Simulation summary

According to LDA+SOC, TiMoSi3C5 (space group P3m1, no. 156) (-1% biaxial strain in the (0001) plane) has a density of states within about 0.2 eV of the Fermi energy of 0.322 states/eV per atom.